First-principles data

1. gaseous WOCl4, name: tetrachlorooxotungsten: ωB97M-V//ωB97X-D3(BJ) change in the cation's energy on relaxing from the neutral's geometry -0.85 eV, change in the anion's energy on relaxing from the neutral's geometry -0.23 eV
2. gaseous Me2S, name: dimethyl sulfide: ωB97M-V//ωB97X-D3(BJ) change in the cation's energy on relaxing from the neutral's geometry -0.06 eV